First-principles data

Ziman's formula (on r2SCAN's electron-phonon coupling, with PBEsol's spin-orbit correction) gives CsHf3Bi4Te [P6/mmm] (spin-orbit: if heavy) a temperature coefficient of the phonon-limited resistivity at room temperature (r2SCAN, with any spin-orbit correction) of 0.342 % per K. Ziman's formula (on r2SCAN's electron-phonon coupling, with PBEsol's spin-orbit correction) gives Ta$_2$BC [Cmcm] (spin-orbit: if heavy) a temperature coefficient of the phonon-limited resistivity at room temperature (r2SCAN, with any spin-orbit correction) of 0.394 % per K. Ziman's formula (on r2SCAN's electron-phonon coupling, with PBEsol's spin-orbit correction) gives ScTaC2 [R-3m] (spin-orbit: if heavy) a temperature coefficient of the phonon-limited resistivity at room temperature (r2SCAN, with any spin-orbit correction) of 0.474 % per K. Ziman's formula (on r2SCAN's electron-phonon coupling, with PBEsol's spin-orbit correction) gives Li$_2$CuSn [F$\bar{4}$3m] (spin-orbit: if heavy) a temperature coefficient of the phonon-limited resistivity at room temperature (r2SCAN, with any spin-orbit correction) of 0.375 % per K.